Calculations on the reaction Si-H* + Si3H8 → Si-SiH(SiH3)2* + H2 on H/Si0.5Ge0.5(100)-(2×1) (two H per dimer, one on each atom) (A = 1.22 nm² per cell) with r2SCAN+rVV10 (remark: one random arrangement of the alloy) yield a product Si–Si bond length, for the bond formed in the reaction of 2.35 Å.